DFT-r2SCAN predicts that B2 NiAl (space group Pm-3m) has a volumetric mass density of 6.06 g cm⁻³, an energy relative to competing phases of -57 meV atom⁻¹, a crystal binding energy relative to isolated atoms of 4.80 eV/atom and a Fermi-level density of states of 0.39 per eV per atom. In experiments on it, the density is 5.86 g/cm³. DFT-r2SCAN predicts that MnFe3Al4 (space group I4/mmm) has a maximum local magnetic moment of 3.19 μ_B, a saturation magnetisation μ_0M_s of 0.65 T, an absolute spin polarisation at the Fermi level of 30 % and a magnetic energy difference ΔE = E_other − EFM (lowest-energy other order) of -90 meV per magnetic atom. HSEsol predicts that tetragonal CdMgS2 (space group No. 115) has a total magnetic moment per atom of 0.00 Bohr magnetons per atom. DFT-r2SCAN gives tetragonal HgLa2N9Y7 (space group No. 123) a formation energy of -1.73 eV/atom. DFT-r2SCAN predicts that CaMoB4 (space group Pbam) (remark: the magnetic order is undecided) has a total magnetic moment per atom of 0.00 Bohr magnetons per atom. DFT-HSE06 gives Pr3IrTe4 (space group Cc) (remark: 4f levels left out) a calculated minimum vertical gap between the valence and conduction bands of 0.91 eV and a calculated band gap including spin-orbit coupling of 0.85 eV. RPBE predicts that monoclinic Nb2O3 (100) (space group No. 15) (slab: large) has an adsorption energy of atomic nitrogen at the GGA-RPBE level of 0.86 eV. DFT-r2SCAN predicts that the (01-14) surface of Pd3Au3Zn2Al4 (space group P-3m1) has a γ_surf of 1.05 J/m^2. DFT-r2SCAN predicts that hexagonal AsBa2CuS3Sr2 (space group No. 194) has a bulk modulus of 52 GPa. r2SCAN+rVV10 gives gamma′-O5V2 a calculated bandgap of 1.94 eV. In the lab, O5V2 (Pmmn) shows a band gap of 2.35 eV. DFT-r2SCAN predicts that orthorhombic Na4OPtS2 (space group No. 55) has a cell volume per atom of 17.7 Å^3/atom. DFT-r2SCAN predicts that a neutral Mg vacancy in β-MgPd3 has a vacancy-induced change in total magnetic moment of 0.00 μ_B.